- orthorhombic S1 Se3 Te1 Zn5 (space group Imm2, #44), -0.8% (001) biaxial strain: DFT (LDA) calculated lowest direct band-gap energy E_dir 0.736 eV